Within GLLB-SC, SrCa₃Hg₂Sn₂ (P4̄m2, no. 115) (+3% uniaxial deformation along [001]) is found to have a computed bandgap of 0.57 eV.
silver sulfobromide (Ag₃SBr) (R3, no. 146) was studied in rSCAN (remark: doubtful: it includes the strain energy of another functional's geometry), where its ΔH_f equals -0.28 eV/atom.